Fe6Ga (R-3m), (10-11) surface, 10.2 Å film
functional: HSE06
work function: 3.68 eV

AuPt (#129), neutral point defect V(Pt), 36-atom simulation cell
functional: GGA-PBEsol
density of states within about 0.4 eV of the Fermi level: 0.852 states/eV per atom

VMo₃Te₈ (#187), neutral vanadium-on-Te antisite defect (site 1 of 4), 36-atom simulation cell
functional: r²SCAN+rVV10
mean outward shift of the defect site's first shell of neighbours: 0.234 Å
largest shift of a host atom: 0.327 Å

AlB3P4 (R3m), Sb substituting for P (site 3 of 4), 1 in 16
functional: GGA-PBEsol
density of states within about 0.4 eV of the Fermi level: 0.156 states/eV per atom